DFT results

compound  system  method  remark  ΔE$_{ads}$ relative to the clean surface (positive = weaker adsorption) [eV]
COOH adsorbed on Ru(0001) precovered with 1.3 hfac per nm²  1.59 nm² cell, hfac: hexafluoroacetylacetonate  RPBE//rev-vdW-DF2  the same calculation in rev-vdW-DF2 missed its lab check on clean surfaces; the clean surface's cell may differ in width  0.10